First-principles data

Ag2MnFe2(PO4)3 (C2/c) by r²SCAN+U → bulk modulus 129 GPa
AlBaSi (P-6m2, #187) by r2SCAN → bulk modulus 52 GPa
Zr₄BS₃ (Cmmm, #65) by r2SCAN → bulk modulus 130 GPa
BaNiCuZn (R3m) by r2SCAN → bulk modulus 58 GPa
Ru₂CoZrB (P4/mmm, #123) by r2SCAN → bulk modulus 224 GPa
Ba3Ti2NbO9 (P-3m1) by r²SCAN+U → bulk modulus 172 GPa
PtFeBa₂O₆ (R-3m, #166) by r²SCAN+U → bulk modulus 128 GPa
ZnCu₂La₅ (I4/mcm, #140) by r2SCAN → bulk modulus 39 GPa
CaC2-type lutetium dicarbide (I4/mmm, #139) by r2SCAN → bulk modulus 132 GPa
Mg₂B (P-3m1, #164) by r2SCAN → bulk modulus 69 GPa
Mo₃Nb₂Hf (P4/mmm, #123) by r2SCAN → bulk modulus 198 GPa
Rh₂La₃ (R-3, #148) by r2SCAN → bulk modulus 57 GPa